hexagonal AuAg$_{2}$Sn [P$\bar{6}$m2] | GGA-PBEsol | ρ$_{calc}$: 11.75 g/cm3 | mean nearest-neighbor separation: 2.886 Å | a-axis length: 3.040 Å | cell parameter along the c axis: 9.383 Å | average nearest-neighbor distance at the 12-coordinate Sn site: 3.030 Å
monoclinic Ba$_{2}$BiSbS$_{6}$ [C2/m], uniaxially strained by +1.5% along [100] | GGA-PBE | maximum first-shell bond length around bismuth: 2.793 Å | average lateral strain: -0.521 %
orthorhombic VOTe [Cmmm] | GGA-PBEsol | ρ$_{calc}$: 6.708 g/cm3 | mean nearest-neighbor separation: 2.181 Å | a-axis length: 6.372 Å | b-axis lattice constant: 9.865 Å | cell parameter along the c axis: 3.064 Å | average nearest-neighbor distance at the 3-coordinate Te site: 2.696 Å
HfSnS4 [P-3m1], +1.2% biaxial strain in the (0001) plane | PBE0 | calculated E$_{gap}$: 2.43 eV
tetragonal Al$_{2}$MnCo [P4/mmm] | GGA-PBE | density of states N(E) averaged over approximately E$_{F}$ ± 0.2 eV: 0.434 states/eV per atom | average Fermi velocity: 4.005 10⁵ m/s | spin polarization around the Fermi energy: -6.77 % | maximum local spin moment: 2.266 μ_B
trigonal TiSiC$_{2}$ [P3m1], P3m1 chemical order, 38% hetero-pairs | GGA-PBE | E$_{form}$: -0.15 eV atom⁻¹
ordered Mg$_{0.5}$Cd$_{0.5}$Cl$_{2}$, 2D form, in-plane strain: +0.75%, biaxial | GGA-PBEsol | mean nearest-neighbor separation: 2.541 Å | height difference Δz between the highest and lowest atoms: 2.899 Å | shortest bond length from Cl to its first coordination sphere: 2.490 Å | maximum first-shell bond length around chlorine: 2.652 Å
monoclinic ordered Sb$_{2}$Te$_{0.75}$Se$_{2.25}$ [Pm] | HSE | calculated lowest direct bandgap: 0.916 eV
monoclinic ZrBr$_{4}$ [P2/c], under biaxial strain of -3% in the (001) plane | r2SCAN+D3(BJ) | maximum first-shell bond length around bromine: 2.811 Å | perpendicular strain ε$_{⊥}$ along the (001) normal: 2.721 %
zinc-blende MnN [F-43m], +2% biaxial strain in the (110) plane | GGA-PBEsol | atomic volume: 9.3 Å³ per atom
rhombohedral NbV$_{2}$MoSe$_{6}$ [R3] | GGA-PBEsol (remark: doubtful) | ρ$_{calc}$: 6.695 g/cm3 | mean nearest-neighbor separation: 2.492 Å | a-axis length: 6.111 Å | cell parameter along the c axis: 17.59 Å | average nearest-neighbor distance at the 4-coordinate Se site: 2.527 Å
wurtzite AlSb, +3% shear deformation between [1$\bar{1}$00] and [0001] | GLLB-SC | calculated lowest direct bandgap: 1.852 eV [measured: AlSb (F-43m): smallest direct gap = 2.22 eV (single crystal, 300 K, p-type, electroreflectance)]
Si3Ge7 [Cm] | optB88-vdW | atomic volume: 22.9 Å³ per atom
CdS [P63mc] | r²SCAN | electron effective mass: 0.16 m0 [measured: CdS (phase not stated): electron mass = 0.2 m_e (isotropic)]
orthorhombic LiSi$_{2}$N$_{3}$ [Cmc2$_{1}$] | PET-OMAD-S (machine-learned potential) | E$_{form}$: -1.28 eV atom⁻¹
hexagonal Ni$_{2}$AgIn [P$\bar{6}$m2] | GGA-PBEsol | E$_{form}$: 0.08 eV atom⁻¹
trigonal Sc$_{2}$Ge$_{2}$Se$_{5}$ [P$\bar{3}$m1] | rev-vdW-DF2 | ρ$_{calc}$: 4.954 g/cm3 | mean nearest-neighbor separation: 2.718 Å | a-axis length: 3.913 Å | cell parameter along the c axis: 15.93 Å | mean first-shell distance at the Se site: 2.772 Å
orthorhombic BaPbZr$_{2}$O$_{6}$ [Amm2], under biaxial strain of -2.4% in the (001) plane | GGA-PBEsol | maximum first-shell bond length around oxygen: 2.308 Å | perpendicular strain ε$_{⊥}$ along the (001) normal: 2.697 %
Ga3AsSb2 [I-4m2] | PET-OMat-S (machine-learned potential) | E$_{form}$: -0.18 eV atom⁻¹
HfTiB4 [P6/mmm] | r²SCAN (remark: without LO-TO splitting) | ω$_{max}$(Γ): 863 cm⁻¹
SnGe [Fmmm], +1.2% shear strain between [100] and [010] | r²SCAN | density of states N(E) averaged over approximately E$_{F}$ ± 0.2 eV: 0.344 states/eV per atom | average Fermi velocity: 9.557 10⁵ m/s | elastic strain energy: 0.210 meV per atom | τ: 0.308 GPa
tetragonal TiO$_{2}$ [P4$_{2}$/nmc] | MACE-MPA-0 (machine-learned potential) | ΔE (vs. P21/c phase): 66.34 meV per atom
tetragonal perovskite BaTiO$_{3}$ | HSE03 | calculated lowest direct bandgap: 3.416 eV [measured: smallest direct gap = 3.05 eV (tetragonal, single crystal, 298 K, from k^2 extrapolation, optical absorption edge)]
LaIr3Ge2 [P6/mmm] | MACE-MPA-0 (machine-learned potential) | atomic volume: 17.9 Å³ per atom
trigonal ordered In$_{0.5}$Ga$_{0.5}$N [P3m1], P3m1 chemical order, 38% hetero-pairs | MACE-MPA-0+D3(BJ) (machine-learned potential) | atomic volume: 13.5 Å³ per atom
monoclinic In$_{2}$AlP$_{2}$As [Cm], uniaxially strained by +2% along [010] | LDA | elastic strain energy: 2.831 meV per atom | uniaxial stress (tension positive): 1.862 GPa
trigonal MgGe$_{2}$SnTe$_{5}$ [P3m1] | GGA-PBE | density of states N(E) averaged over approximately E$_{F}$ ± 0.2 eV: 0.614 states/eV per atom
SnSi4C5 [P3m1], +1.5% biaxial strain in the (11-20) plane | GGA-PBEsol | calculated lowest direct bandgap: 2.052 eV
monoclinic GeO$_{2}$ [C2/m], at the lattice parameters of TiO$_{2}$ | GGA-PBE | modulus of rigidity (Hill average): 36.46 GPa | Young's modulus (Voigt–Reuss–Hill average): 90.13 GPa [measured: unstrained GeO2 (amorphous, glass): Young's modulus = 43.3 GPa; unstrained GeO2 (amorphous, vitreous): shear modulus = 18.9 GPa (77 K)]
monoclinic ordered Sn$_{0.375}$Si$_{0.125}$Ge$_{0.5}$ [Cm] | PET-MAD-S 1.6 (machine-learned potential) | atomic volume: 27.2 Å³ per atom
GeSi11C2 [R3m], -2.4% biaxial strain in the (0001) plane | TPSS | calculated E$_{gap}$: 0.00 eV
monoclinic BiInTa$_{2}$Se$_{8}$ [P2] | LDA (remark: doubtful: it includes the strain energy of another functional's geometry) | E$_{form}$: -0.51 eV atom⁻¹